Computed values

We ran DFT-LDA on Zr2PdCu3Al2 (P3m1, no. 156) (remark: doubtful: it includes the strain energy of another functional's geometry) and found that its E_f is -0.50 eV/atom. We ran PBEsol+SOC on UNiP2 (P4/nmm) and found that its DOS near E_F (about ±0.2 eV) is 1.361 states/eV per atom, its largest single-site spin moment (m_max) is 0.911 μB and its largest orbital moment magnitude on any atom is 1.199 μB.